DFT results

With optB88-vdW//rev-vdW-DF2, we obtain for HCO adsorbed on Ru(0001) precovered with 2.9 tmm per nm² (1.02 nm² cell, tmm: trimethylenemethane) (remark: the same calculation in rev-vdW-DF2 missed its lab check on clean surfaces; an adsorbed state may be short-lived) a ΔE_f (vs. CH4(g), H2O(g), H2(g)) of 1.43 eV and a change in adsorption energy relative to the clean surface (positive = weaker binding) of 0.30 eV.

With rev-vdW-DF2, we obtain for an ordered monolayer of the thiol C6H5F9S (R-SH → RS* + H*, R = 1H,1H,2H,2H-perfluorohexyl, H* on a surface anion) on bare TiO2(110) in the rutile structure (remark: not checked against measurements; sensitive to the slab's thickness; a small difference, which magnifies errors) a reaction energy per additional molecule as coverage goes from 2.09 to 2.61 nm⁻² (negative if favourable) of -0.9 eV.

With HSE06 on r²SCAN geometries, we obtain for an O atom (bonded to 4 In; 3.78 Å from the defect) at interstitial H (charge +1; as a hydroxyl; nearest metals Ga at 2.3 Å, In at 2.7 Å, In at 2.7 Å, In at 2.9 Å and In at 2.9 Å) in a-InGaZnO (In:Ga:Zn = 3:1:2) (remark: such values missed their lab check; a learned potential made the glass; includes a lasting rearrangement of the glass) an electric quadrupole coupling constant C_Q of the O-17 nucleus of 2.80 MHz.

With r²SCAN+rVV10, we obtain for the reaction Si-CH3 + H2S → Si-SH + CH4 of one molecule with one Si-CH3 bond in hydrogenated amorphous SiC with 42 atomic percent hydrogen (simulated as Si40C44H60) (at one 1.89 Å Si–C bond chosen for a low-energy product, with the attacked Si bonded to 4 C and the leaving C bonded to 3 H and 1 Si at 104°, 109° and 122° to the bond) (remark: the glass is a bond-switching model; the highest of 2 saddles) a ZPE correction to the barrier measured from the separated reactants (free gas and empty glass) of -0.02 eV.

With DFT-HSE06, we obtain for an interstitial Li atom next to substitutional In on the Hf site (Li(i)–In(Hf)) in monoclinic HfO2 (P21/c) (charge -1, spin 1/2, about C1 symmetry, nucleus: Hf with 7 O at 2.08 to 2.24 Å, 3.23 Å from the atom with the most spin) (remark: hardly checked against measurements for such a metal; this charge is never the stable one; the orbital term is left out, and may be large; the isotropic part lacks core polarization) an isotropic component of the ¹⁷⁷Hf hyperfine tensor of -19.0 MHz and a dipolar ¹⁷⁷Hf hyperfine coupling constant T (A∥ = a_iso + 2T) of 5.26 MHz.

Calculations on Sc(acac)3 adsorbed on Al/Sc-terminated Al3Sc(111) precovered with 10.3 Sc per nm² (2.03 nm² cell, acac: acetylacetonate) with RPBE//rev-vdW-DF2 (remark: the same calculation in rev-vdW-DF2 missed its lab check on clean surfaces; the surface itself rearranges; it may split as it lands) yield a binding energy to the surface (negative if bound) of -6.43 eV.

Calculations on adsorbed CF2 on amorphous Ta2O5 at an OH coverage of 4.7 groups per nm² (adsorbed as the whole molecule, 0.79 per square nanometre) with rev-vdW-DF2//r²SCAN+rVV10 (remark: not checked against measurements; one small patch, and a learned potential made the glass; the surface is metastable, as it has a lower form; at best metastable, as a reacted form is lower in r2SCAN+rVV10; a bond of the surface opens) yield a ΔE_ads (negative means binding) of -1.24 eV.

With transition-state theory with Eckart tunneling on ωB97M-V//ωB97X-D3(BJ), we obtain for the reaction of Al(CH3)(OH)Cl with H2O to form Al(OH)2Cl and CH4 in the gas phase (remark: this method missed its lab check on rates) a log₁₀ of the second-order rate constant (cm³ molecule⁻¹ s⁻¹) in the infinite-pressure limit at 100 °C of -13.5, a log₁₀ of the second-order rate constant (cm³ molecule⁻¹ s⁻¹) in the infinite-pressure limit at 200 °C of -13.5, a log₁₀ of the second-order rate constant (cm³ molecule⁻¹ s⁻¹) in the infinite-pressure limit at 300 °C of -13.5 and a log₁₀ of the second-order rate constant (cm³ molecule⁻¹ s⁻¹) in the infinite-pressure limit at 400 °C of -13.4.

With PBEsol ΔSCF on r²SCAN+rVV10 geometries, we obtain for a surface Zn atom (bonded to 3 O, and to Zn of the adsorbate; 1.4 Å below the adsorbate-free surface's top heavy atom) beside intact adsorbed ZnEt2 on hydroxyl-terminated wurtzite ZnO(0001) with bridging OH at a surface density of 5.6 nm⁻² (adsorbed at an areal density of 0.92/nm²) (remark: its lab check passed, but had no case like this; the slab has an unscreened polarization field; the slab's own field lowers the top's lines by roughly 0.2 eV against the substrate's; at best metastable, as a reacted form is lower; a bond of the surface opens) a Zn 2p3/2 relative binding energy (substrate line set to zero) of 0.49 eV.

Calculations on the AsH3 adsorption complex on clean Al(111) (adsorbed as the whole molecule, 0.91 per square nanometre) with r²SCAN+rVV10 (remark: some Bader basins are ill defined) yield a net charge of the adsorbed species by Bader partitioning of -0.07 e.

With harmonic transition-state theory on optB88-vdW//rev-vdW-DF2, we obtain for SiBr4* dissociation to SiBr3* + Br* at the (111) surface of molybdenum (remark: the same calculation in rev-vdW-DF2 missed its lab check on barriers; it probably has a faster way to split; no saddle, as the path falls straight to the products; a reactant or product has no intact minimum; further bonds break past the saddle) a log10 of the reverse rate constant in s⁻¹ at 300 °C, per site at unit coverages of -22.9.

Calculations on an O atom (neighbours Ga at 1.85 Å (which has 4 O), Zn at 2.07 Å (5 O), In at 2.12 Å (4 O); 3.01 Å from the defect) at an O vacancy (charge 0; the missing O was bonded to 3 In and 1 Ga; nearest metals Ga at 1.7 Å, In at 1.9 Å, In at 2.4 Å, In at 2.9 Å and In at 3.5 Å) in a-InGaZnO (In:Ga:Zn = 10:1:1) with DFT-r2SCAN (remark: not checked against measurements; a learned potential made the glass; with the core hole its sign may differ) yield an initial-state O 1s core-level shift (CLS) from the mean O binding energy in the defect-free film of 0.42 eV and an initial-state O 1s core-level shift (CLS) from the same atom's binding energy in the pristine structure of 0.27 eV.